Simulation summary

At the r²SCAN+rVV10 level, Si₀.₈₆₉B₀.₁₃₁:H glass (16 at.% H, density 2.262 g/cm³) (remark: a learned potential made the glass) shows a phonon heat capacity C_v(100 K) in the harmonic approximation of 0.308 kJ/(kg K), a phonon heat capacity C_v(150 K) in the harmonic approximation of 0.485 kJ/(kg K), a phonon heat capacity C_v(200 K) in the harmonic approximation of 0.626 kJ/(kg K), a phonon heat capacity C_v(250 K) in the harmonic approximation of 0.730 kJ/(kg K), a phonon heat capacity C_v(300 K) in the harmonic approximation of 0.806 kJ/(kg K) and a phonon heat capacity C_v(400 K) in the harmonic approximation of 0.904 kJ/(kg K).
At the r²SCAN+rVV10 level, hafnium aluminum oxide glass (Al/(Hf+Al) = 0.41) (remark: a learned potential made the glass) shows a phonon heat capacity C_v(500 K) in the harmonic approximation of 0.419 kJ/(kg K) and a phonon heat capacity C_v(600 K) in the harmonic approximation of 0.436 kJ/(kg K).
At the r²SCAN+rVV10 level, amorphous Hf93Ti7 oxide (remark: a learned potential made the glass) shows a phonon heat capacity C_v(500 K) in the harmonic approximation of 0.331 kJ/(kg K) and a phonon heat capacity C_v(600 K) in the harmonic approximation of 0.342 kJ/(kg K).
According to r2SCAN, non-crystalline Fe-B-W (14 at.% B and 7 at.% W, balance Fe) (remark: a learned potential made the glass) has a phonon heat capacity C_v(100 K) in the harmonic approximation of 0.202 kJ/(kg K), a phonon heat capacity C_v(150 K) in the harmonic approximation of 0.283 kJ/(kg K), a phonon heat capacity C_v(200 K) in the harmonic approximation of 0.330 kJ/(kg K), a phonon heat capacity C_v(250 K) in the harmonic approximation of 0.358 kJ/(kg K), a phonon heat capacity C_v(300 K) in the harmonic approximation of 0.375 kJ/(kg K) and a phonon heat capacity C_v(400 K) in the harmonic approximation of 0.396 kJ/(kg K).
At the r²SCAN+rVV10 level, amorphous Si56Al30P14 oxide (remark: a learned potential made the glass) shows a phonon heat capacity C_v(500 K) in the harmonic approximation of 0.975 kJ/(kg K) and a phonon heat capacity C_v(600 K) in the harmonic approximation of 1.04 kJ/(kg K).
At the r²SCAN+rVV10 level, lanthanum aluminum tantalum oxide glass (Al/(La+Al+Ta) = 0.4, Ta/(La+Al+Ta) = 0.05) (remark: a learned potential made the glass) shows a phonon heat capacity C_v(500 K) in the harmonic approximation of 0.469 kJ/(kg K) and a phonon heat capacity C_v(600 K) in the harmonic approximation of 0.484 kJ/(kg K).
At the r²SCAN+rVV10 level, amorphous La59Hf41 oxide (remark: a learned potential made the glass) shows a phonon heat capacity C_v(500 K) in the harmonic approximation of 0.341 kJ/(kg K) and a phonon heat capacity C_v(600 K) in the harmonic approximation of 0.349 kJ/(kg K).
At the r²SCAN+rVV10 level, amorphous Si79B21 oxynitride with 24% N (remark: a learned potential made the glass; the cells have voids) shows a phonon heat capacity C_v(500 K) in the harmonic approximation of 1.01 kJ/(kg K) and a phonon heat capacity C_v(600 K) in the harmonic approximation of 1.08 kJ/(kg K).
At the r²SCAN+rVV10 level, Se-Te-Ge glass (40 at.% Te and 15 at.% Ge, balance Se) (remark: a learned potential made the glass) shows a phonon heat capacity C_v(500 K) in the harmonic approximation of 0.252 kJ/(kg K) and a phonon heat capacity C_v(600 K) in the harmonic approximation of 0.253 kJ/(kg K).
At the r²SCAN+rVV10 level, SiBON glass (27.3 at.% Si, 14.7 at.% B, 20.3 at.% O and 37.7 at.% N) (remark: a learned potential made the glass) shows a phonon heat capacity C_v(100 K) in the harmonic approximation of 0.199 kJ/(kg K), a phonon heat capacity C_v(150 K) in the harmonic approximation of 0.354 kJ/(kg K), a phonon heat capacity C_v(200 K) in the harmonic approximation of 0.498 kJ/(kg K), a phonon heat capacity C_v(250 K) in the harmonic approximation of 0.627 kJ/(kg K), a phonon heat capacity C_v(300 K) in the harmonic approximation of 0.739 kJ/(kg K) and a phonon heat capacity C_v(400 K) in the harmonic approximation of 0.915 kJ/(kg K).
According to r2SCAN, non-crystalline Ni₇Si₃ (remark: a learned potential made the glass) has a phonon heat capacity C_v(500 K) in the harmonic approximation of 0.482 kJ/(kg K) and a phonon heat capacity C_v(600 K) in the harmonic approximation of 0.489 kJ/(kg K).
At the r²SCAN+rVV10 level, Te-Sb glass (47 at.% Sb, balance Te) (remark: a learned potential made the glass) shows a phonon heat capacity C_v(100 K) in the harmonic approximation of 0.169 kJ/(kg K), a phonon heat capacity C_v(150 K) in the harmonic approximation of 0.185 kJ/(kg K), a phonon heat capacity C_v(200 K) in the harmonic approximation of 0.191 kJ/(kg K), a phonon heat capacity C_v(250 K) in the harmonic approximation of 0.194 kJ/(kg K), a phonon heat capacity C_v(300 K) in the harmonic approximation of 0.196 kJ/(kg K) and a phonon heat capacity C_v(400 K) in the harmonic approximation of 0.197 kJ/(kg K).
At the r²SCAN+rVV10 level, Si₀.₅N₀.₅:H glass (40 at.% H, density 2.188 g/cm³) (remark: a learned potential made the glass) shows a phonon heat capacity C_v(500 K) in the harmonic approximation of 1.25 kJ/(kg K) and a phonon heat capacity C_v(600 K) in the harmonic approximation of 1.37 kJ/(kg K).
At the r²SCAN+rVV10 level, Se-Sb-Ag-Ge glass (20 at.% Sb, 15 at.% Ag and 15 at.% Ge, balance Se) (remark: a learned potential made the glass) shows a phonon heat capacity C_v(500 K) in the harmonic approximation of 0.271 kJ/(kg K) and a phonon heat capacity C_v(600 K) in the harmonic approximation of 0.272 kJ/(kg K).
At the r²SCAN+rVV10 level, aluminum yttrium potassium oxide glass (Al₀.₇₇Y₀.₁₂K₀.₁₁O₁.₃₉) (remark: a learned potential made the glass) shows a phonon heat capacity C_v(100 K) in the harmonic approximation of 0.244 kJ/(kg K), a phonon heat capacity C_v(150 K) in the harmonic approximation of 0.392 kJ/(kg K), a phonon heat capacity C_v(200 K) in the harmonic approximation of 0.517 kJ/(kg K), a phonon heat capacity C_v(250 K) in the harmonic approximation of 0.618 kJ/(kg K), a phonon heat capacity C_v(300 K) in the harmonic approximation of 0.698 kJ/(kg K) and a phonon heat capacity C_v(400 K) in the harmonic approximation of 0.807 kJ/(kg K).
At the r²SCAN+rVV10 level, AlSiON glass (24 at.% Al, 16 at.% Si, 43.8 at.% O and 16.2 at.% N) (remark: a learned potential made the glass) shows a phonon heat capacity C_v(500 K) in the harmonic approximation of 0.992 kJ/(kg K) and a phonon heat capacity C_v(600 K) in the harmonic approximation of 1.05 kJ/(kg K).
At the r²SCAN+rVV10 level, Ge-Te-As-Sn glass (35 at.% Te, 15 at.% As and 15 at.% Sn, balance Ge) (remark: a learned potential made the glass) shows a phonon heat capacity C_v(100 K) in the harmonic approximation of 0.193 kJ/(kg K), a phonon heat capacity C_v(150 K) in the harmonic approximation of 0.221 kJ/(kg K), a phonon heat capacity C_v(200 K) in the harmonic approximation of 0.233 kJ/(kg K), a phonon heat capacity C_v(250 K) in the harmonic approximation of 0.239 kJ/(kg K), a phonon heat capacity C_v(300 K) in the harmonic approximation of 0.243 kJ/(kg K) and a phonon heat capacity C_v(400 K) in the harmonic approximation of 0.247 kJ/(kg K).
According to r²SCAN+rVV10, gallium silicon oxide glass (Ga₀.₇₉Si₀.₂₁O₁.₆₀₅) (remark: a learned potential made the glass) has a phonon heat capacity C_v(500 K) in the harmonic approximation of 0.643 kJ/(kg K) and a phonon heat capacity C_v(600 K) in the harmonic approximation of 0.671 kJ/(kg K).
According to r²SCAN+rVV10, tin indium zirconium gallium oxide glass (In/(Sn+In+Zr+Ga) = 0.28, Zr/(Sn+In+Zr+Ga) = 0.25, Ga/(Sn+In+Zr+Ga) = 0.18) (remark: a learned potential made the glass) has a phonon heat capacity C_v(500 K) in the harmonic approximation of 0.475 kJ/(kg K) and a phonon heat capacity C_v(600 K) in the harmonic approximation of 0.491 kJ/(kg K).
According to r²SCAN+rVV10, yttrium silicon boron aluminum oxide glass (Si/(Y+Si+B+Al) = 0.3, B/(Y+Si+B+Al) = 0.27, Al/(Y+Si+B+Al) = 0.08) (remark: a learned potential made the glass) has a phonon heat capacity C_v(500 K) in the harmonic approximation of 0.753 kJ/(kg K) and a phonon heat capacity C_v(600 K) in the harmonic approximation of 0.796 kJ/(kg K).
At the r²SCAN+rVV10 level, amorphous Hf62Nb23Sc10Zr5 oxide (remark: a learned potential made the glass) shows a phonon heat capacity C_v(500 K) in the harmonic approximation of 0.391 kJ/(kg K) and a phonon heat capacity C_v(600 K) in the harmonic approximation of 0.404 kJ/(kg K).
At the r²SCAN+rVV10 level, amorphous Si50Mg40Li10 oxide (remark: a learned potential made the glass) shows a phonon heat capacity C_v(500 K) in the harmonic approximation of 1.05 kJ/(kg K) and a phonon heat capacity C_v(600 K) in the harmonic approximation of 1.11 kJ/(kg K).
At the r2SCAN level, non-crystalline Co-Ni-Ta (29 at.% Ni and 10 at.% Ta, balance Co) (remark: a learned potential made the glass; some cells are partly ordered) shows a phonon heat capacity C_v(100 K) in the harmonic approximation of 0.200 kJ/(kg K), a phonon heat capacity C_v(150 K) in the harmonic approximation of 0.265 kJ/(kg K), a phonon heat capacity C_v(200 K) in the harmonic approximation of 0.297 kJ/(kg K), a phonon heat capacity C_v(250 K) in the harmonic approximation of 0.314 kJ/(kg K), a phonon heat capacity C_v(300 K) in the harmonic approximation of 0.325 kJ/(kg K) and a phonon heat capacity C_v(400 K) in the harmonic approximation of 0.335 kJ/(kg K).
At the r²SCAN+rVV10 level, Se-Ge-As glass (35 at.% Ge and 17 at.% As, balance Se) (remark: a learned potential made the glass) shows a phonon heat capacity C_v(500 K) in the harmonic approximation of 0.321 kJ/(kg K) and a phonon heat capacity C_v(600 K) in the harmonic approximation of 0.323 kJ/(kg K).
At the r2SCAN level, non-crystalline Fe-Ni-B-Co (24 at.% Ni, 12 at.% B and 12 at.% Co, balance Fe) (remark: a learned potential made the glass; some cells are partly ordered) shows a phonon heat capacity C_v(500 K) in the harmonic approximation of 0.462 kJ/(kg K) and a phonon heat capacity C_v(600 K) in the harmonic approximation of 0.469 kJ/(kg K).
At the r²SCAN+rVV10 level, zirconium hafnium barium scandium oxide glass (Hf/(Zr+Hf+Ba+Sc) = 0.21, Ba/(Zr+Hf+Ba+Sc) = 0.17, Sc/(Zr+Hf+Ba+Sc) = 0.07) (remark: a learned potential made the glass) shows a phonon heat capacity C_v(500 K) in the harmonic approximation of 0.440 kJ/(kg K) and a phonon heat capacity C_v(600 K) in the harmonic approximation of 0.453 kJ/(kg K).
At the r²SCAN+rVV10 level, SiAlON glass (19.2 at.% Si, 18.5 at.% Al, 54.9 at.% O and 7.5 at.% N) (remark: a learned potential made the glass) shows a phonon heat capacity C_v(100 K) in the harmonic approximation of 0.238 kJ/(kg K), a phonon heat capacity C_v(150 K) in the harmonic approximation of 0.400 kJ/(kg K), a phonon heat capacity C_v(200 K) in the harmonic approximation of 0.540 kJ/(kg K), a phonon heat capacity C_v(250 K) in the harmonic approximation of 0.658 kJ/(kg K), a phonon heat capacity C_v(300 K) in the harmonic approximation of 0.755 kJ/(kg K) and a phonon heat capacity C_v(400 K) in the harmonic approximation of 0.897 kJ/(kg K).
At the r²SCAN+rVV10 level, hafnium zirconium yttrium oxide glass (Zr/(Hf+Zr+Y) = 0.32, Y/(Hf+Zr+Y) = 0.07) (remark: a learned potential made the glass) shows a phonon heat capacity C_v(500 K) in the harmonic approximation of 0.377 kJ/(kg K) and a phonon heat capacity C_v(600 K) in the harmonic approximation of 0.389 kJ/(kg K).
At the r²SCAN+rVV10 level, silicon strontium oxide glass (Si₀.₉₃Sr₀.₀₇O₁.₉₃) (remark: a learned potential made the glass; the cells have voids) shows a phonon heat capacity C_v(500 K) in the harmonic approximation of 0.911 kJ/(kg K) and a phonon heat capacity C_v(600 K) in the harmonic approximation of 0.971 kJ/(kg K).
According to r²SCAN+rVV10, amorphous Zr62Hf38 oxynitride with 38% N (remark: a learned potential made the glass) has a phonon heat capacity C_v(500 K) in the harmonic approximation of 0.398 kJ/(kg K) and a phonon heat capacity C_v(600 K) in the harmonic approximation of 0.411 kJ/(kg K).
At the r2SCAN level, non-crystalline Co-P-Fe-Ta (25 at.% P, 23 at.% Fe and 18 at.% Ta, balance Co) (remark: a learned potential made the glass) shows a phonon heat capacity C_v(500 K) in the harmonic approximation of 0.327 kJ/(kg K) and a phonon heat capacity C_v(600 K) in the harmonic approximation of 0.331 kJ/(kg K).
According to r²SCAN+rVV10, aluminum hafnium silicon yttrium oxide glass (Hf/(Al+Hf+Si+Y) = 0.26, Si/(Al+Hf+Si+Y) = 0.12, Y/(Al+Hf+Si+Y) = 0.08) (remark: a learned potential made the glass) has a phonon heat capacity C_v(100 K) in the harmonic approximation of 0.160 kJ/(kg K), a phonon heat capacity C_v(150 K) in the harmonic approximation of 0.259 kJ/(kg K), a phonon heat capacity C_v(200 K) in the harmonic approximation of 0.343 kJ/(kg K), a phonon heat capacity C_v(250 K) in the harmonic approximation of 0.411 kJ/(kg K), a phonon heat capacity C_v(300 K) in the harmonic approximation of 0.463 kJ/(kg K) and a phonon heat capacity C_v(400 K) in the harmonic approximation of 0.535 kJ/(kg K).